Calculated properties

With PBEsol, we obtain for ordered In₀.₅Al₀.₅N [P3m1] (+2% biaxial strain in the (11-20) plane) a volume of 13.2 Å³/atom.

Calculations on GaAlSb2 [P-4m2] (on the lattice of GaAlBi2) with PBE yield a bulk modulus of 28 GPa.

Calculations on ordered In₀.₅Ga₀.₅S [I4/mcm] (started as P4/ncc) with PET-OMAD-S (machine-learned potential) (remark: doubtful: it includes the strain energy of another functional's geometry) yield an energy of formation of -0.59 eV/atom.

Calculations on WSiGe [P3₂12] with MACE-MPA-0 (machine-learned potential) yield a shear modulus (Hill average) of 135.8 GPa, a Young's modulus (Hill average) of 346.2 GPa, an elastic constant C11 of 457.5 GPa, an elastic constant C12 of 140.5 GPa, an elastic constant C13 of 180.3 GPa and an elastic constant C33 of 389.2 GPa.

Calculations on zirconium(IV) nitride [I4̄3d] with GLLB-SC yield a theoretical band gap of 3.32 eV. When Zr3N4 (cubic Th3P4 type, I-43d) is measured, the band gap is 1.6 eV (direct; spectroscopy combined with theory, soft X-ray spectroscopy).

With EAM (force field), we obtain for FeNi₂ [I4/mmm] (on the lattice of PtNi2) a lowest optical phonon at the zone centre (negative if imaginary) of 164.1 cm⁻¹.

Calculations on MnPdPt₂O₆ [Cmmm] with PBE+U yield a volume of 11.7 Å³/atom.

Calculations on ordered In₀.₅Ga₀.₅AlO₃ [R3] (-1.5% biaxial strain in the (0001) plane) with PBEsol yield a mean electron mass of 0.31 m_e.

With PBEsol, we obtain for marcasite-type osmium diantimonide (+2% uniaxial strain along [100], other dimensions held) (remark: doubtful: the gap is so narrow that the bands may be inverted) a hole mass (harmonic mean over directions) of 0.417 m_e.

Calculations on Nb2MoWFe8 [P3m1] with PBEsol (remark: doubtful) yield a density of states within about 0.4 eV of the Fermi level of 1.249 states/eV per atom, a spin polarisation near the Fermi level of 5.89 % and a largest spin moment on one atom of 0.997 μB.

With PBE, we obtain for L21 MnRh₂Ti a net moment of 1.20 μB/atom.

With PBEsol, we obtain for cesium calcium hydride [Pm3̄m] (+2% biaxial strain in the (111) plane, other dimensions held) a mean electron mass of 0.44 m_e.

Calculations on ordered SnS₀.₅Se₁.₅ [P3m1] with rev-vdW-DF2 yield an energy of formation of -0.34 eV/atom.

Calculations on a two-dimensional structure of ZrSnS₄ with PBE yield a hole mass (harmonic mean over directions) of 0.344 m_e.

With MACE-MPA-0 (machine-learned potential), we obtain for HfSi3O8 [C222] a volume of 10.1 Å³/atom.

With HSE06@PBE, we obtain for Zr2SiGeO8 [Pmmm] (-1.5% biaxial strain in the (010) plane) a theoretical smallest direct gap of 3.523 eV.

Calculations on scandium oxysulfide [P6₃/mmc] (+1.5% uniaxial strain along [1-100], other dimensions held) with HSEsol yield a theoretical band gap of 3.14 eV.

Calculations on ordered InGa₀.₅Al₀.₅S₃ [R3] with PBE yield a volume of 20.4 Å³/atom.

Calculations on strontium aluminum tantalate [P4/mmm] (+1.5% biaxial strain in the (110) plane) with r2SCAN (remark: doubtful) yield a mean electron mass of 0.43 m_e.

With PBEsol, we obtain for cubic PbHfO3 [Pm-3m] (at 3 GPa) (remark: without LO-TO splitting) a top optical phonon of 603 cm-1.

Calculations on rock-salt AlSb [Fm-3m] with PBEsol yield a density of states within about 0.2 eV of the Fermi level of 0.560 states/eV per atom and a mean Fermi velocity of 8.866 10⁵ m/s.

With PBEsol, we obtain for W₂TeMoO₁₂ [Pmmm] a lattice constant a of 3.797 Å, a lattice constant b of 7.588 Å, a lattice constant c of 7.593 Å, a density of 5.944 g/cm³, a mean distance to the nearest neighbour of 1.895 Å and a shortest distance from Te to its first shell of neighbours of 1.899 Å.

With r2SCAN, we obtain for Ba2SnTiO6 [Amm2] (+1.5% uniaxial strain along [001]) a theoretical band gap of 2.81 eV.

With HSE06, we obtain for α-quartz silicon dioxide (+1.6% biaxial strain in the (0001) plane) (remark: doubtful: it includes the strain energy of another functional's geometry) an energy relative to the unstrained cell of -5.221 meV/atom.

Calculations on IGZO [R3m] with PET-OMAD-S+D3(BJ) (machine-learned potential) yield a volume of 11.5 Å³/atom.

Calculations on MgIn₂HfO₆ [P6̄m2] with PBE yield a theoretical band gap of 0.36 eV.

Calculations on AgCuO [Cmme] (+3.6% uniaxial strain along [001]) with rSCAN yield a theoretical band gap of 0.44 eV.

Calculations on ordered Ga₀.₅In₀.₅As₀.₂₅Sb₀.₇₅ [Pm] with PBEsol yield a density of 5.597 g/cm³, a mean distance to the nearest neighbour of 2.631 Å, a lattice constant a of 7.245 Å, a lattice constant b of 4.375 Å, a lattice constant c of 7.574 Å and a β of the conventional cell of 90.04 °.

With PBEsol, we obtain for CsGeClI₂ [P4/mmm] a volume of 36.3 Å³/atom.

Calculations on CaHfS3 [P3m1] with PET-MAD-S 1.6 (machine-learned potential) (remark: doubtful: it relaxed to a cell whose proportions differ from the given one's by over 8%) yield a volume of 22.0 Å³/atom.

Calculations on ZrNiSi₂ [Pmma] (on the lattice of ZrTiSi2) with PBEsol yield a density of states within about 0.4 eV of the Fermi level of 0.442 states/eV per atom.

With r2SCAN, we obtain for BaHfGe₂Cl [Cc] (+1.2% uniaxial strain along [100]) a longest distance from Cl to its first shell of neighbours of 2.642 Å and a mean transverse strain of -0.256 %.